Computed values

With r²SCAN+D3(BJ), we obtain for a two-dimensional crystal of InSiTe<sub>3</sub> (P-31m) (2-layer slab) an energy of cleavage of 0.3 J/m^2. Calculations on a sheet of HfSnS2Te2 (P2/m) (2 layers) with r²SCAN+D3(BJ) yield an energy of cleavage of 0.3 J/m^2. Calculations on a sheet of γ-InSe (R3m) (2 layers) with rVV10 yield an energy of cleavage of 0.3 J/m^2. Calculations on a two-dimensional crystal of zirconium monotelluride (ZrTe) (P4/nmm) (1L nanosheet) with vdW-DF3-opt2 yield an energy of cleavage of 0.6 J/m^2. Calculations on a two-dimensional crystal of SbS<sub>2</sub> (C2/m) (4-layer slab) with r²SCAN+D3(BJ) yield an energy of cleavage of 0.5 J/m^2. With rVV10, we obtain for a two-dimensional crystal of titanium tin platinum sulfide TiSnPtS<sub>6</sub> (R3) (2-layer slab) an energy of cleavage of 0.4 J/m^2. With r²SCAN+D3(BJ), we obtain for a sheet of AsSe2 (C2) (2 layers) an energy of cleavage of 0.3 J/m^2. Calculations on a sheet of PdZrWSe6 (Cm) (2 layers) with rVV10 yield an energy of cleavage of 0.5 J/m^2. Calculations on a two-dimensional crystal of ThOPo (P4/nmm) (2-layer slab) with r²SCAN+D3(BJ) yield an energy of cleavage of 0.4 J/m^2. With r²SCAN+rVV10, we obtain for a two-dimensional crystal of h-boron nitride (1L nanosheet) an energy of cleavage of 0.4 J/m^2. Calculations on a two-dimensional crystal of niobium titanium molybdenum sulfide NbTi<sub>2</sub>Mo<sub>2</sub>S<sub>10</sub> (Cm) (2-layer slab) with r²SCAN+D3(BJ) yield an energy of cleavage of 0.5 J/m^2. With PET-OMat-S+D3(BJ) (machine-learned potential), we obtain for a two-dimensional crystal of Sb<sub>2</sub>S<sub>2</sub>Te (R-3m) (3-layer slab) an energy of cleavage of 0.3 J/m^2.